Calculated properties

Q: What does GGA-PBEsol give for CSi2O6 (C2)?
A: The mean distance from the C site to its 4 nearest neighbours is 1.389 Å.

Q: What does GGA-PBE give for Sn2GeC (Pm)?
A: The mean distance from the C site to its 4 nearest neighbours is 2.093 Å.

Q: What does GGA-PBEsol give for CSi4 (C2/m)?
A: The mean distance from the C site to its 4 nearest neighbours is 1.898 Å.

Q: What does GGA-PBE give for ordered Sn2.5Ge1.5C (Cm)?
A: The mean distance from the C site to its 4 nearest neighbours is 2.254 Å.

Task: estimate the GGA-PBEsol result for CSnO4 (C2).
Answer: mean distance from the C site to its 4 nearest neighbours 1.403 Å

Q: What does GGA-PBEsol give for SnGe4C (C2)?
A: The mean distance from the C site to its 4 nearest neighbours is 2.088 Å.

Q: What does GGA-PBE give for CSi11 (Cm)?
A: The mean distance from the C site to its 4 nearest neighbours is 2.040 Å.